Simulation summary

| compound | system | method | remark | result |
|---|---|---|---|---|
| amorphous mixed oxide of indium, gallium and zinc in the atomic proportions 3:2:1 | O atom (of a hydroxyl; neighbours Zn at 2.01 Å (which has 4 O), Ga at 2.03 Å (5 O), Zn at 2.12 Å (4 O); H at 0.992 Å; 0.99 Å from the defect) at interstitial H (charge +1; as a hydroxyl; nearest metals Ga at 2.4 Å, Zn at 2.4 Å, Zn at 2.6 Å, In at 2.6 Å and In at 2.7 Å), 1 eV line broadening, absolute energy scale set by the measured peak of ZnO | LAK with a full core hole on r2SCAN geometries | not checked against measurements; a learned potential made the glass | σ_peak (O K-edge absorption, 1st of 2 peaks) 0.92 Mb; maximum cross-section σ_max of O K-edge absorption peak 2 of 2 1.35 Mb |
| non-crystalline In-Zn oxide of metal composition In:Zn = 1:5 | Zn atom (neighbours O at 1.91, 1.95 and 1.99 Å; H at 1.71 Å; nearest metal Zn at 2.82 Å; 1.71 Å from the defect) at an O vacancy holding two H (charge 0; as two H on metals; the missing O was bonded to 4 Zn; nearest metals Zn at 1.7 Å, Zn at 2.0 Å, Zn at 2.1 Å, Zn at 2.6 Å and In at 3.1 Å) | HSE06 ΔSCF on r2SCAN geometries | not checked against measurements; a learned potential made the glass | core-electron binding energy shift ΔCEBE of Zn 2p from the Zn mean in the defect-free film 0.19 eV |